Computed values

orthorhombic ordered Hf₀.₅Zr₀.₅TiAs (Cmcm, no. 63) by r²SCAN+SOC -> E_form -1.1 eV atom⁻¹
monoclinic ZnCu₃Sn₃SiP₈ (C2, no. 5) by WC (remark: doubtful: it includes the strain energy of another functional's geometry) -> E_form 0.0 eV atom⁻¹
hexagonal ordered TiPdIn₀.₅Ga₀.₅ (P6̄m2, no. 187), neutral vacancy on the Ga sublattice, 36-atom cell by GGA-PBEsol -> DOS near EF (about ±0.4 eV) 0.735 states/eV per atom
tetragonal YRhAu₂ (I4̄m2, no. 119) by GGA-PBEsol (remark: without LO-TO splitting) -> highest phonon wavenumber at q = 0 (without LO–TO splitting) 180 cm-1